NiO2 [Cmcm] (on the lattice of CuO2) was studied in PBE+D3(BJ), where its density of states within about 0.2 eV of the Fermi level equals 0.630 states/eV per atom.

Within DFT-PBEsol, CoNi2CuAl4 [Pmmm] (-0.75% uniaxial strain along [001]) is found to have a density of states within about 0.2 eV of the Fermi level of 0.455 states/eV per atom.